First-principles data

Formula; Symmetry; Functional; Mean interband ε″ (800–2500 nm)
ZrPd15Bi4; P4/mmm; r2SCAN; 34
YZrB4; P6/mmm; r2SCAN; 7.1
La1 Mg1 Rh2 Si2; P-3m1; r2SCAN; 19
orthorhombic PdGe; -; r2SCAN; 30
Hf2 Mo1 Ru1; P4/mmm; r2SCAN; 27
CuAu5Bi; P4/mmm; r2SCAN; 44
B1 Ru2 Si2 Y2; C2/m; r2SCAN; 21
As4 Ba1 Ni2; Fddd; r2SCAN; 27
Ga1 Ge4 Ni3 Y2; P-4m2; r2SCAN; 24
Bi1 Pt6 Sn1; P4/mmm; r2SCAN; 23
Si2 Sn1 Te3 Y6; C2/m; r2SCAN+rVV10; 13
As2 Bi1 S3 Sc6; C2/m; r2SCAN; 12